Formula; Symmetry; Case; Functional; Remark; Result
a-SiO₂ slab with 4.1 surface OH per nm²; -; "reaction O-H* + Ru(dmbd)(CO)3 → O-Ru(CO)3(dmbd·H)* (Ru(dmbd)(CO)3 = tricarbonyl(2,3-dimethylbutadiene)ruthenium) at a full inhibitor layer of (dimethylamino)trimethylsilane (bound by SiMe3(NMe2) + H* → SiC3H9* + C2H7N; 2.8 per nm²), less one molecule per cell,, 1.45 nm² cell"; r2SCAN+rVV10; "not checked against measurements; one patch of a glass that a learned potential made; the slab has a lower form"; "transition-state energy (relative to the separated reactants) 1.52 eV; activation barrier (from the adsorbed state) 2.17 eV; reaction energy (from the separated reactants to the adsorbed products) 0.30 eV"
phi-AgIn₂; I4/mcm, tetragonal; -; RPBE + Boltzmann transport; the same calculation in r2SCAN missed its lab check; "phonon-limited resistivity at 295 K (along a) 15.1 μΩ cm; phonon-limited resistivity at 295 K (along c) 18.2 μΩ cm; phonon-limited resistivity at 295 K (averaged over directions) 16.0 μΩ cm"
adsorbed Mo(CO)₆ on the NH-terminated TiN(111) surface, with NH groups occupying all of the next N positions; -; coverage 1.08 per nm², intact; r2SCAN+rVV10; "not checked against measurements; an idealized termination"; adsorption energy (negative if bound) -0.45 eV
gas-phase reaction InCl2(O2CH) → InCl2 + O2CH; -; -; PBE0-D3(BJ); -; "In-O distance to the leaving ligand in the reactant 2.190 Å; total Wiberg-Mayer bond order to the leaving ligand 0.74; Bader charge on the leaving ligand in the reactant -0.64 e; electronic dissociation energy to unrelaxed fragments 406 kJ/mol"
zirconium oxide (ZrO₂); P4₂/nmc, tetragonal; tetragonal structure, in shear on (010) along [100], other stresses relaxed; PBEsol; "not checked against measurements; in r2SCAN an instability sets in before the peak"; engineering shear strain at the peak stress 19.8 %
gaseous SnCl4; -; -; PBE0-D3(BJ); -; "Sn-Cl distance (centre to ligand) 2.289 Å; intrinsic atomic orbital charge on the central Sn 1.31 e; Bader charge on the central Sn 2.07 e"
gas-phase ion-pair formation e⁻ + BCl3(OMe2) → BCl2(OMe2)⁺ + Cl⁻ + e⁻; -; -; PBE0-D3(BJ)//ωB97X-D3(BJ); not checked against measurements; thermochemical threshold energy at 0 K 6.61 eV
SiO2 on 4H-SiC(1-100); -; "C atom (bonded to 3 Si at 1.78 to 1.79 Å; 0.0 Å from the defect's centre; 0.2 Å into the 4H-SiC from the interface) at a C dangling bond (backed by three Si) (charge -1; 0.2 Å into the 4H-SiC from the interface) in a stack"; r2SCAN ΔSCF on HSE06 geometries; "atoms' shifts narrowly missed their lab check; one small model of the interface"; core-level C 1s binding-energy shift (relative to the same atom without the defect) -2.49 eV
gaseous MoH(O)(SiH3O)Br2; -; -; ωB97X-D3(BJ); -; dipole moment 2.29 D
Pd_3 cluster adsorbed on Cu(111); -; lowest form found, unreacted with the surface; RPBE; "the same calculation in r2SCAN+rVV10 missed its lab check; this method wrongly makes the bulk metal magnetic"; energy per atom relative to the bulk metal 0.36 eV
decomposition of surface-bound CH₃C(CH₃)C(CH₃)CH₃ to surface-bound CH₃C(CH₂)C(CH₃)CH₃ and hydrogen adatom on Ru(0001); -; -; r2SCAN+rVV10//rev-vdW-DF2; the same calculation in rev-vdW-DF2 missed its lab check; "activation barrier from the adsorbed reactant 0.22 eV; energy of the transition state relative to the gas-phase reactant -1.36 eV"
Sc(N(CH3)2)3 adsorbed on Al/Sc-terminated Al3Sc(111); -; -; detailed balance with unit sticking on rev-vdW-DF2; this method missed its lab check on binding energies; "log10 of the desorption rate constant in s⁻¹ (200 °C) -8.5; log10 of the desorption rate constant in s⁻¹ (300 °C) -3.6; log10 of the desorption rate constant in s⁻¹ (400 °C) -0.1"
monoclinic As2Se3; P21/c; Br on Se's site, on the 4e site with 2 As neighbours at a mean 2.43 Å; r2SCAN+rVV10 with HSE06 band edges; "such peaks were too low in GaN; this method missed its lab check on levels"; emission peak if radiative (hole capture at charge 0) 0.62 eV
the reaction Rh(CH2CHCH2)(CH2CHCH)* → Rh(CH2CHCH2)* + CH2CHCH* on Al/Rh-terminated RhAl(110); -; -; harmonic transition-state theory on r2SCAN+rVV10//rev-vdW-DF2; "the same calculation in rev-vdW-DF2 missed its lab check on barriers; no saddle, as the path falls straight to the products"; "log10 of the forward rate constant in s⁻¹ (200 °C) 1.7; log10 of the forward rate constant in s⁻¹ (300 °C) 3.7; log10 of the forward rate constant in s⁻¹ (400 °C) 5.2; log10 of the backward rate constant in s⁻¹ (300 °C, per site at unit coverages) 12.6"
octafluorocyclobutane adsorbed on W(110), with half a layer of O in threefold hollows (2×1); -; coverage 0.88 per nm², intact; vdW-DF2; not checked against measurements; adsorption energy (negative if bound) -0.37 eV
tetragonal (P42/nmc) ZrO2 with Ca on 3.12% of the cation sites and compensating vacancies on 1.56% of the O sites; -; clamped to the polar phase's (001) plane at -2% biaxial strain, in its own lowest orientation, one quasi-random Zr31CaO63 cell; r2SCAN+rVV10; not checked against measurements; "shortest edge of the pseudocubic cell 4.963 Å; middle edge of the pseudocubic cell 5.129 Å; longest edge of the pseudocubic cell 5.167 Å"
amorphous Ga-Zn oxide (Ga:Zn = 2:1); -; Ga atom (bonded to 5 O at 1.87 to 2.04 Å), defect-free, quenched sample 2; r2SCAN; "such values missed their lab check; a learned potential made the glass"; "quadrupole coupling C_Q of ⁷¹Ga 9.5 MHz; field-gradient asymmetry η 0.88"
the reaction H2* + F* → HF* + H* on Mo/N-terminated β-Mo2N(001); -; -; harmonic transition-state theory on RPBE//rev-vdW-DF2; -; "log10 of the forward rate constant in s⁻¹ (200 °C, per site at unit coverages) 1.3; log10 of the forward rate constant in s⁻¹ (300 °C, per site at unit coverages) 3.5; log10 of the forward rate constant in s⁻¹ (400 °C, per site at unit coverages) 5.1; log10 of the backward rate constant in s⁻¹ (300 °C, per site at unit coverages) 11.9"
Mg/Hf co-substituted wurtzite GaN with cation-site fractions of 25% Mg and 25% Hf; -; stress-free, one quasi-random Ga24Mg12Hf12N48 cell, uniform polarization reversal through the layered hexagonal structure; HSE06 on r2SCAN+rVV10 geometries; not checked against measurements; switching barrier 121.8 meV per formula unit
gas-phase reaction Al(CH3CH(CH3)O)(CH3)2 + Si(OH)(CH3)(OSiH3)2 → Al(OSi(CH3)(OSiH3)2)(CH3)2 + CH3CH(CH3)OH; -; "second reactant: a molecular model of a silanol beside a methyl; surface modeled: a low-k organosilicate"; collision theory for hard spheres 5 Å across; "not checked against measurements; no saddle was found, and the real rate may be far lower; the pair has a much lower bound form, so the molecule may stay on the site instead"; "log10 of an upper bound on the rate constant in cm³ molecule⁻¹ s⁻¹ (100 °C, high-pressure limit) -9.6; log10 of an upper bound on the rate constant in cm³ molecule⁻¹ s⁻¹ (200 °C, high-pressure limit) -9.5; log10 of an upper bound on the rate constant in cm³ molecule⁻¹ s⁻¹ (300 °C, high-pressure limit) -9.5; log10 of an upper bound on the rate constant in cm³ molecule⁻¹ s⁻¹ (400 °C, high-pressure limit) -9.5"
gaseous S2Cl2; -; name: disulfur dichloride; ωB97M-V//ωB97X-D3(BJ); -; "change in the cation's energy on relaxing from the neutral's geometry -0.63 eV; change in the anion's energy on relaxing from the neutral's geometry -1.56 eV"
H₂* dissociation to 2 H* on SiCl/Mo(321) at a coverage of 5.4 SiCl/nm²; -; 1.11 nm² cell; harmonic transition-state theory on optB88-vdW//rev-vdW-DF2; "the same calculation in rev-vdW-DF2 missed its lab check on clean surfaces' barriers; an adsorbed state may be short-lived; it may split as it lands; the layer is metastable"; "log10 of the forward rate constant in s⁻¹ (200 °C) 11.8; log10 of the forward rate constant in s⁻¹ (300 °C) 12.0; log10 of the forward rate constant in s⁻¹ (400 °C) 12.1"
Ni substituting for Cu at the (101)[010] symmetric tilt grain boundary in θ-CuAl2; -; 1.08 solute atoms per nm²; r2SCAN; "not checked against measurements; a lower structure of the clean boundary exists"; segregation energy from the same sort of site in bulk CuAl2 (negative if bound) (most stable site) -0.10 eV
zinc-blende-type GaN alloyed with Ca and Ta at cation fractions of 8.33% and 4.17%, respectively; -; stress-free, one quasi-random Ga42Ca4Ta2N48 cell; r2SCAN+rVV10; -; "effective coordination number of N 3.8; mean bond length of N 1.958 Å"